Simulation summary

formula	symmetry	case	theory	remark	result
single Mn atom adsorbed on Ir(110)	-	-	r2SCAN+rVV10	this method missed its lab check on barriers; the program warned about an electronic state; the slab's magnetism may be an artefact	Ea for hopping along the fast-diffusion direction 0.434 eV
homogeneous gas reaction in which RuOF₄ and GeH₄ swap ligands to yield RuH(O)F₃ and GeH₃F	-	-	PBE0-D3(BJ)//ωB97X-D3(BJ)	not checked against measurements; a species has a lower, rearranged form	enthalpy of reaction at 298 K -85.0 kJ mol⁻¹
Ti₅Si₃ (pentatitanium trisilicide)	P6₃/mcm	Bi diffusion by exchange with a vacancy, substituting for Ti, as a complex with a vacant Ti site	r2SCAN	-	magnetic moment of the bismuth atom in the minimum-energy configuration 0 Bohr magnetons; ground-state relaxation volume 4.6 Å³; shortest Bi-Si distance in the lowest-energy state 2.75 Å; shortest Bi-Ti distance in the lowest-energy state 3.06 Å
the aqueous reaction H2O2 + [SiF3(SiH2BH3)]⁻ → H2O + [SiF3(OSiH2BH3)]⁻	-	undissociated molecules at 1 mol/L in pure water, no explicit solvent	ωB97M-V/SMD//B3LYP-D4	checked against only a few measurements	Gibbs free energy change for the reaction at 25 °C -524.7 kJ mol⁻¹; ΔrE (electronic) -540.6 kJ mol⁻¹
zinc blende SiGe	-	Sb_Si–P_Ge, an ordered alloy, charge +1, spin 1/2, about C3v symmetry, nucleus: Ge with 3 Si at 2.38 to 2.39 Å and 1 Sb at 2.61 Å, 4.43 Å from the atom with the most spin, mean of 3 alike	HSE06	-	Voronoi atomic spin population ρ 0.043 electrons; s-projected spin magnetization within the atom's PAW sphere 0.001 electrons; p-orbital spin population in the atom's PAW sphere 0.015 electrons; d-orbital spin population in the atom's PAW sphere 0.002 electrons
Mo (bcc) sigma-5 (210)[001] symmetric tilt boundary containing Cr	-	in the boundary plane on an Mo site, 1 solute per 0.89 nm²	r2SCAN	this method missed its lab check	segregation energy from substitutional solution in bulk molybdenum (negative when the solute is bound) -0.46 eV
SiO₂ (amorphous, 1.4 free OH/nm²)	-	one impact of a neutral 5 eV O atom, normal incidence, impact line 0.34 Å from an O atom 0.6 Å below the top and 1.46 Å from a Si atom 1.2 Å below the top, slab at 0 K, at peak force on the projectile	RPBE on r2SCAN geometries	not checked against measurements; one trajectory, not a mean; a learned potential made the glass	potential energy change ΔE_pot from the resting slab and far-off projectile 2.01 eV
baddeleyite-type hafnium(IV) oxide	-	Zr_Hf–La_Hf, charge 0, spin 1/2, about C1 symmetry, nucleus: La with 7 O at 2.24 to 2.44 Å, part of the defect, 2.36 Å from the atom with the most spin	PBEsol on HSE06 geometries	the isotropic part lacks core polarization	¹³⁹La isotropic hyperfine coupling constant 97.9 MHz; anisotropic ¹³⁹La hyperfine coupling constant b (A∥ = a + 2b) 47.9 MHz
a-In-Zn-O (cation ratio In:Zn = 1:2)	-	In atom (bonded to 5 O at 2.07 to 2.35 Å), quenched sample no. 4, free of defects	r2SCAN	such values missed their lab check, which had only other elements; a learned potential made the glass	indium-115 quadrupolar coupling C_Q 225 MHz; EFG tensor asymmetry 0.54
CHCCCHCHC* → CCHCHC* + CHC* on Rh(211) precovered with 5.6 O atoms/nm²	-	supercell area of 1.07 nm²	rev-vdW-DF2	this method missed its lab check on clean surfaces' barriers; the layer rearranges into a higher form than its reference, and a lower one may exist; the search may have missed a lower arrangement of the layer	intrinsic activation energy of the surface step, from the adsorbed reactant 1.09 eV; reverse activation barrier from the separately adsorbed products 1.57 eV; ΔETS relative to the clean surface (gas-phase reference for both) 1.15 eV
clean Si(001)-(2×1) surface	-	reaction B(CH3)3(g) → B(CH3)2* + CH3* (dissociative adsorption; the two halves go to the two atoms of one dimer) at whichever two nearby dimer atoms give the lowest path (bare Si and bare Si), cell area 2.36 nm²	r2SCAN+rVV10	not checked against measurements	energy change on reactant adsorption (adsorbed minus separated) -0.60 eV; ΔE_rxn (separated reactants → product) -2.17 eV
Al in place of Zr paired with a vacancy of O at the 180° domain wall on (010) in polar orthorhombic (Pca21) ZrO2	-	with the tetragonal pattern kept and the polar layers in register, charge +1, defect at (0, 0, 0) and (0.25, -0.25, -0.25) of the non-polar parent's cell, 3-fold O site, one defect per 54 Å² of wall	HSE06 on r2SCAN+rVV10 geometries	not checked against measurements; uncorrected for its images' field, which can attract the wall	absolute energy difference between the two domains 0.107 eV